First-principles data

Formula & Case & Method & Remark & Result \\
\hline
CH3 adsorbed on the Co/Si-terminated (100) surface of CoSi precovered with 3.2 Me-amd per nm² & 1.56 nm² cell, Me-amd: N,N'-dimethylacetamidinate & rev-vdW-DF2 & the layer has a lower arrangement that the search missed & shortest C–Si bond length between adsorbate and surface 1.93 Å; shortest C–Co bond length between adsorbate and surface 2.34 Å; shortest H–Co bond length between adsorbate and surface 1.81 Å; maximum C-H bond length within the adsorbate 1.16 Å \\
CHC adsorbed on Ni-terminated δ-Ni2Si(100) (axes b < a < c) precovered with 19.1 Si per nm² & surface cell area 1.05 nm² & rev-vdW-DF2 & the surface itself rearranges; the layer rearranges into a lower form than its reference; an adsorbed state may be short-lived & shortest C–Si bond length between adsorbate and surface 1.91 Å; adsorbate C–C bond length 1.51 Å; d(C–H) in the adsorbate 1.10 Å \\
CH3 adsorbed on Si-terminated MnP-type RhSi(011) (axes b < a < c) precovered with 8.8 Cl per nm² & surface cell area 1.58 nm² & rev-vdW-DF2 & - & shortest C–Si bond length between adsorbate and surface 1.88 Å; d(C–H) in the adsorbate 1.10 Å \\